DFT results

[r2SCAN ΔSCF] diamond cubic Si (#227), defect pair of substitutional nitrogen and substitutional antimony, charge 0, atom: Sb with 3 Si at 2.54 to 2.55 Å and 1 N at 3.06 Å, part of the defect (remark: such values missed their lab check, which had only other elements; one k-point can split like atoms by about 0.3 eV): ΔEB(Sb 3d) relative to Sb_Si (q = +1) = -1.20 eV, initial-state Sb 3d binding-energy shift with respect to the Sb_Si defect with charge +1 = -1.18 eV, core-hole screening contribution to the Sb 3d binding-energy shift with respect to substitutional Sb_Si with charge +1 = -0.02 eV
[HSE06 ΔSCF on r2SCAN geometries] alpha-Al2O3 (R-3c), Sb on Al's site, charge 0, atom: Sb with 6 O at 2.12 to 2.25 Å, part of the defect (remark: such values missed their lab check, which had only other elements): ΔEB(Sb 3d) relative to Sb_Al (q = +2) = -2.74 eV
[r2SCAN ΔSCF] rutile SnO2 (P42/mnm), Sb on Sn's site next to a vacancy of Sn, charge -3, atom: Sb with 6 O at 1.89 to 2.07 Å, part of the defect (remark: such values missed their lab check, which had only other elements): ΔEB(Sb 3d) relative to Sb_Sn (q = +1) = -1.91 eV, initial-state Sb 3d binding-energy shift with respect to the Sb_Sn defect with charge +1 = -1.94 eV, core-hole screening contribution to the Sb 3d binding-energy shift with respect to substitutional Sb_Sn with charge +1 = 0.03 eV
[HSE06 ΔSCF on r2SCAN geometries] zinc-blende GaAs (F-43m), Sb on Ga's site, charge 0, atom: Sb with 4 As at 2.69 to 2.74 Å, part of the defect (remark: such values missed their lab check, which had only other elements; one k-point can split like atoms by about 0.3 eV): ΔEB(Sb 3d) relative to Sb_Ga (q = +2) = -1.64 eV